With DFT-HSE06, we obtain for CaI₃(SCN) [P2₁/m] a calculated band gap of 1.8 eV.
Calculations on CsNaLi3Cl5 [Pm] with DFT-PBEsol yield a density of 2.48 g/cm³.
With DFT-r2SCAN, we obtain for CaMgAl [P6̄2m] a volume of 26 Å³/atom.
Calculations on Sc₃AuHg₂N₂ [P3̄m1] with r2SCAN+rVV10 yield a net moment of 0.0 μB/atom.
Calculations on In₄TeSe₅ [P1] with r2SCAN+rVV10 yield a density of 5.38 g/cm³, an energy above competing phases of 13 meV/atom and a cohesive energy of 3.28 eV/atom.
Calculations on SrSnSe₂ [Pmn2₁] with r2SCAN+rVV10 yield an energy of formation of -1.4 eV/atom.
Calculations on Li₂IrSi [F4̄3m] with DFT-PBEsol yield an energy of formation of -0.5 eV/atom.
Calculations on ScOBr [Pmmn] with DFT-HSE06 yield a calculated band gap of 4.8 eV.
With DFT-r2SCAN, we obtain for YbHF [P-62m] an energy of formation of -2.3 eV/atom.
Calculations on Sr₂SBr₂ [P3̄m1] with DFT-HSE06 yield a calculated least direct gap of 4.99 eV.
Calculations on Ba₂H₂Te [I4/mmm] with r2SCAN+rVV10 yield an energy of formation of -1.2 eV/atom.
With DFT-r2SCAN, we obtain for NaLuMg(CN₂)F₄ [Pnma] a calculated band gap of 4.4 eV.
With AMSET in r2SCAN with spin-orbit coupling, we obtain for Au₂BrCl [Cmm2] (temperature: 300, carriers: holes, doping: 19) a mobility of holes at 300 K by AMSET of 57 cm²/(V s) and a Seebeck coefficient with 10¹⁹ holes per cm³ at 300 K by AMSET of 289 μV/K.
Calculations on PtPo₂ [P3̄m1] with r2SCAN+D4 yield a volume of 28 Å³/atom.
Calculations on Li₂In₄S₅ [P3̄m1] with r2SCAN+rVV10 yield a density of 4.04 g/cm³, an energy above competing phases of 72 meV/atom and a cohesive energy of 3.53 eV/atom.
Calculations on KVBr₆ [R3̄] with DFT-HSE06 yield a calculated band gap of 1.2 eV.
With BSE on r2SCAN, we obtain for BeNH [P4/nmm] a linear dichroism of the Be K edge of 6.9 Mb and a depth of the Be K edge's first peak under the conduction band by the Bethe-Salpeter equation of 1.2 eV.
Calculations on Rb5Na3Te4 [Pm] with r2SCAN+rVV10 yield a net moment of 0.0 μB/atom.
With Boltzmann equation in PET-MAD, on a structure that the potential relaxed and DFT didn't, we obtain for Rb4AgGaS4 [I222] (temperature: 200) a share of the lattice thermal conductivity that is tunnelling between modes at 200 K by the Boltzmann equation in a learned potential of 15 %, a share of the heat-carrying phonons' scattering that is by four-phonon collisions at 200 K by the Boltzmann equation in a learned potential of 9 % and a free path beyond which half of the heat is carried at 200 K by the Boltzmann equation in a learned potential of 19.2 nm.
Calculations on RbAu [P6₃/mmc] with DFT-r2SCAN yield a density of 6.26 g/cm³ and a states at Fermi level of 0.269 per eV per atom. Experiment gives RbAu (CsCl type, Pm-3m) a density of 6.78 g/cm³.
Calculations on CsBiF4 [P21] with HSE06 with spin-orbit coupling yield a band gap with spin-orbit coupling in HSE06 of 5.48 eV, a spin splitting at the valence edge in HSE06 of 22 meV, a spin splitting at the conduction edge in HSE06 of 69 meV, a Rashba coefficient of the conduction edge in HSE06 of 0.35 eV Å, a valley splitting of the valence edge in HSE06 of 22 meV and an excess of the least direct gap over the band gap with spin-orbit coupling in HSE06 of 0.05 eV.
With DFT-PBEsol, we obtain for Zr₃CN₂ [P3̄m1] an energy of formation of -1.6 eV/atom.
Calculations on Tl₂Sr₂O₃ [R3̄m] with DFT-r2SCAN yield a static permittivity of 19.
Calculations on Rb₂Pd₃Se₄ [Fmmm] with r2SCAN+rVV10 yield a density of 5.65 g/cm³, an energy above competing phases of -57 meV/atom and a cohesive energy of 3.68 eV/atom.